Calculated properties

DFT-r2SCAN run on film of Er5Si3 on Si(100), with segregated Se finished: interface energy = -0.04 J/m²
DFT-r2SCAN run on film of NbPt2 on AlP(001) finished: interface energy = 0.97 J/m²
DFT-r2SCAN run on ScZn12 on Si(110) finished: interface energy = 0.78 J/m²
DFT-r2SCAN run on Rh2Sn on InGaP2(110) finished: interface energy = 0.21 J/m²
DFT-r2SCAN run on film of YNi3 on InGaAs2(001) finished: interface energy = -0.34 J/m²
DFT-r2SCAN run on CoSi2 on Si(001), with segregated Zr finished: interface energy = 0.89 J/m²
DFT-r2SCAN run on film of Y5Sn3 on 4H-SiC(0001) finished: interface energy = 1.78 J/m²
DFT-r2SCAN run on film of VB on Ge(110) finished: interface energy = 1.80 J/m²